Computed values

compound & system & functional & remark & shortest Sn–N bond [Å] & longest Sn–N bond length [Å] & shortest Sn–O bond length to the surface [Å] & d$_{max}$(Sn–O) to the surface [Å] & height relative to the topmost heavy atom of the surface before adsorption [Å] \\
\hline
amorphous HfO$_{2}$ with a surface OH density of 6.7 nm⁻² & Sn atom (in C8H25N4Sn; bonded to 4 N, and to 2 O of the surface) of reacted Sn(NMe2)4 (turned into C8H25N4Sn (with H from the slab, on Hf and O)), coverage 0.84 per nm² & r2SCAN+rVV10 & one small patch, and a learned potential made the glass; other products may be lower & 2.07 & 2.28 & 2.15 & 2.17 & 0.3 \\